Calculated properties

tetragonal MoPd3Zn2 [P4/mmm, #123] by optB86b-vdW -> average DOS within approximately ±0.2 eV of the Fermi level 0.504 states/eV per atom
Heusler TiRu2Sn by DFT-PBEsol -> average DOS within approximately ±0.2 eV of the Fermi level 0.132 states/eV per atom, average band velocity magnitude at E_F 2.077 10⁵ m/s
HfNbCSn [P-6m2], on the lattice of VNbCSn by r2SCAN+SOC -> average DOS within approximately ±0.2 eV of the Fermi level 0.510 states/eV per atom
cubic CrMn2Ru [Fm-3m, #225] by DFT-r2SCAN -> average DOS within approximately ±0.2 eV of the Fermi level 0.921 states/eV per atom, average band velocity magnitude at E_F 2.447 10⁵ m/s, spin polarisation in the vicinity of the Fermi level 62.99 %, maximum local spin moment 3.735 μB
tetragonal CaTiAu2Ge [I-4m2, #119] by DFT-HSE06 -> average DOS within approximately ±0.2 eV of the Fermi level 0.409 states/eV per atom
TaIr [P4/mmm], +1.5% uniaxial strain along [100] by DFT-PBEsol -> average DOS within approximately ±0.2 eV of the Fermi level 0.730 states/eV per atom, average band velocity magnitude at E_F 6.368 10⁵ m/s, strain energy E_s 4.016 meV per atom, uniaxial stress (+ tensile, − compressive) 5.325 GPa
tetragonal VNi3 [I4/mmm, #139], in the TaNi3 lattice by DFT-r2SCAN (remark: doubtful: the average over energy may be far from the value at the Fermi level itself, and can even change the other way) -> average DOS within approximately ±0.2 eV of the Fermi level 0.712 states/eV per atom
CuAl7 [P-1], on the lattice of AgAl7 by DFT (LDA) -> average DOS within approximately ±0.2 eV of the Fermi level 0.359 states/eV per atom